Calculated properties

[r2SCAN ΔSCF on r2SCAN+rVV10 geometries] bare TiN(100), surface Ti atom (bonded to 5 N, and to Ru of the adsorbate; 0.1 Å above the adsorbate-free surface's top heavy atom) beside the adsorbed product of the step Ru(dmbd)(CO)3 → Ru(dmbd)(CO)2* + CO* (dmbd = 2,3-dimethylbutadiene), coverage 0.86 per nm² (remark: its lab check passed, but had no case like this; its calibration, in a metal, may not carry over; the product may have lower forms): Ti 2p3/2 XPS peak position on a Fermi-referenced binding-energy scale calibrated with one measured line = 455.15 eV
[r2SCAN+rVV10] yttrium-doped HfO2 in the polar Pca2_1 phase, Y on 6.25% of cation sites with compensating V_O on 1.56% of O sites, stress-free, one quasi-random Hf30Y2O63 cell, lowest unconstrained path found for polarization reversal in 32 formula units (remark: not checked against measurements): barrier height for polarization switching = 51.2 meV per formula unit
[PBE0-D3(BJ)/SMD//B3LYP-D4] reaction of H3PO4 with Sc(OH)2(H2O)–OSc(OH)2(H2O) (model compound for Sc2O3) that cleaves the Sc–O linkage in aqueous solution, 3 further explicit waters, etchant at 1 mol/L, a path on which the metal first binds the new group (remark: this method missed its lab check; includes the metal's uptake of water; the metal may hold too few waters; forms with a further bridge, which can be much lower, were left out): Gibbs free energy of the reactant complex relative to the separated reactants at 25 °C = -93.9 kJ mol⁻¹, free energy of the Sc–O bond-forming transition state TS1 relative to the isolated reactants at 25 °C = -87.8 kJ mol⁻¹, intermediate free energy referenced to the free reactants (bond not yet broken, entering group other than water bonded to the metal, 25 °C) = -137.5 kJ mol⁻¹, G_rel(TS2) at 25 °C (Sc–O bond rupture, isolated reactants = 0) = -89.9 kJ mol⁻¹, Gibbs free energy of the product complex relative to the separated reactants at 25 °C = -100.5 kJ mol⁻¹
[HSE06 on r2SCAN+rVV10 geometries] h-BN-like GaN with 16.7% B substitution on the cation sublattice, layers constrained to be planar, clamped to the wurtzite phase's (0001) plane at +1% biaxial strain, one quasi-random Ga40B8N48 cell (remark: this method missed its lab check): calculated band gap E_g (counting any defect levels) = 3.04 eV
[PBE0-D3(BJ) on r2SCAN+rVV10 geometries] amorphous Si2N2O, reaction Si-N + HF → Si-F + H-N of one molecule with one Si-N bond, at one 1.75 Å bond picked as typical, with the attacked Si bonded to 2 O and 2 N, and the leaving N to 3 Si at angles of 131° and 132° to the bond (remark: not checked against measurements; a learned potential made the glass): pre-reactive complex energy relative to the separated reactants (free molecule and empty glass) = -0.23 eV
[HSE06 on r2SCAN geometries] reduced-density amorphous InGaZnO4 (ρ = 5.24 g cm⁻³), In atom (bonded to 6 O; 3.86 Å from the defect) at an O vacancy (charge +2; the missing O was bonded to 2 In, 1 Ga and 1 Zn; nearest metals Zn at 1.9 Å, Ga at 2.0 Å, In at 2.3 Å, In at 3.1 Å and In at 3.6 Å) (remark: such values missed their lab check, which had only other elements; a learned potential made the glass; includes a lasting rearrangement of the glass): indium-115 quadrupolar coupling C_Q = -211 MHz
[rev-vdW-DF2] AlCl3 adsorbed on bare ZrN(100), coverage 0.73 per nm², intact: shortest bond length between an Al atom of the adsorbate and an N atom of the surface = 1.86 Å
[r2SCAN meta-GGA] amorphous In-Ga-Zn-O (In:Ga:Zn = 2:1:2), O atom (bonded to 2 In and 2 Zn; 2.45 Å from the defect) at an O vacancy holding one H (charge -1; as H on metal; the missing O was bonded to 3 In and 1 Ga; nearest metals Ga at 1.6 Å, In at 2.2 Å, In at 2.4 Å, In at 2.5 Å and Ga at 3.4 Å) (remark: not checked against measurements; a learned potential made the glass; the structure isn't a minimum in HSE06; it may ionize in a larger cell; metals trap two of the electrons, and in HSE06 such forms are almost never as stable as charge +1; without the cell's charged background, about 0.2 eV higher per unit of positive charge; with the core hole its sign may differ): ΔE_B(O 1s, initial state) with respect to the pristine-film O average = -0.46 eV, initial-state oxygen 1s core-electron binding energy minus that of the same atom without the defect = -0.26 eV
[rev-vdW-DF2] MoO2(NH3)Br/β-Mo2N(001) (mixed Mo/N termination): largest Mo-O bond length inside the adsorbate = 1.86 Å
[r2SCAN meta-GGA] Zn at the Σ11 (113)[1-10] symmetric tilt grain boundary of fcc Rh, one solute atom per 0.84 nm² (remark: not checked against measurements): surface segregation energy from a substitutional site in bulk Rh, solute left at its as-cleaved site (negative if bound) = -0.67 eV
[HSE06 on r2SCAN+rVV10 geometries] a free-standing (011) film of 8 cation layers cut from polar orthorhombic (Pca21) ZrO2, polar axis c, at -3% biaxial strain, with 1 × (OH⁻ added on the positive face and H⁺ added on the negative face) per 36 Å² cell (remark: not checked against measurements; it may have no barrier to the lower form; only metastable): E_surf (mean of both faces, relative to the equally strained crystal and free H2O at 0 K) = 0.98 J/m², energy relative to the bulk monoclinic (P21/c) phase without strain and free H2O at 0 K = 402.6 meV per cation
[r2SCAN + T-matrix and Boltzmann transport] rutile SnO2 (P42/mnm), V on Sn's site, charge +1, no free-carrier scattering, 1e20 defects/cm³ (remark: this method missed its lab check on dopants that give free carriers; the defect's scattering is probably a little low; the change in the bonds probably reaches beyond the atoms calculated): ⟨τ_ph-def⁻¹⟩ at 1.5 THz (IFC perturbation only) = 0.97 ns⁻¹, ⟨τ_ph-def⁻¹⟩ at 2 THz (IFC perturbation only) = 82 ns⁻¹, ⟨τ_ph-def⁻¹⟩ at 3 THz (IFC perturbation only) = 53 ns⁻¹, ⟨τ_ph-def⁻¹⟩ at 4 THz (IFC perturbation only) = 66 ns⁻¹, ⟨τ_ph-def⁻¹⟩ at 6 THz (IFC perturbation only) = 45 ns⁻¹, ⟨τ_ph-def⁻¹⟩ at 8 THz (IFC perturbation only) = 100 ns⁻¹